First-principles data

* amorphous InGaZnO4 (cooled at 3 K/ps), Zn atom (neighbours O at 1.94, 1.94, 1.99 and 2.05 Å; H at 2.13 Å; nearest metal Zn at 2.81 Å; 2.13 Å from the defect) at interstitial H (charge 0; as H on metal; nearest metals Zn at 1.8 Å, Zn at 2.1 Å, In at 2.6 Å, Zn at 2.8 Å and In at 3.1 Å): LAK on r²SCAN geometries (remark: a learned potential made the glass; the structure isn't a minimum in HSE06; this form is never the stable one in HSE06) Ns↑ − Ns↓ in the atom's PAW sphere -0.006 electrons, α minus β p-electron population in the atom's PAW sphere -0.005 electrons, d-orbital spin population in the atom's PAW sphere 0.018 electrons